Simulation summary

When In3LaAs2 (P-3m1) is calculated with PET-MAD-S 1.6 (machine-learned potential), the enthalpy of formation is -0.4 eV per atom.